formula & space group & system & functional & remark & result \\
\hline
Ti4Ta4W3 & No. 12 & (110) facet, thickness t = 8.9 Å & DFT (LDA) & - & electron work function 4.11 eV \\
Nb2Co2In & No. 127 & (100) facet, thickness t = 3.5 Å & MS0 & doubtful: it includes the strain energy of another functional's geometry & surface energy per unit area 1.94 J/m2 \\